When an O atom (bonded to 1 In, 1 Ga and 2 Zn; 3.09 Å from the defect) at interstitial H (charge -1; as H on metal; nearest metals Zn at 1.6 Å, Zn at 1.8 Å, Ga at 2.6 Å, Zn at 2.7 Å and In at 3.2 Å) in amorphous form of InGaZnO4 is calculated with LAK on r2SCAN geometries (remark: such values missed their lab check; a learned potential made the glass; usually not the lowest form at this charge; the sign means little, as η is near 1), the quadrupole coupling C_Q of ¹⁷O is -1.88 MHz.